First-principles data

PET-OMAD-S (machine-learned potential) predicts that CaYSn2 (Amm2) has a formation enthalpy of -0.75 eV/atom.